HCOOH(ads) → HCOO(ads) + H(ads) on Ru(0001) with 1.3 nm⁻² of preadsorbed hexafluoroacetylacetonate (1.59 nm² cell, hfac: hexafluoroacetylacetonate) was studied in rev-vdW-DF2 (remark: this method missed its lab check on clean surfaces' barriers; the clean surface's cell may differ in width), where its ΔE_a,app (covered − clean), with gas-phase reference states equals -0.07 eV.